| formula | space group | theory | ΔE$_{coh}$ (DMC − DFT) [eV/atom] |
|---|---|---|---|
| Cd5OS4 | I-4m2 | diffusion Monte Carlo on cohesion (with LDA's fixed nodes, against r2SCAN+rVV10) | -0.22 |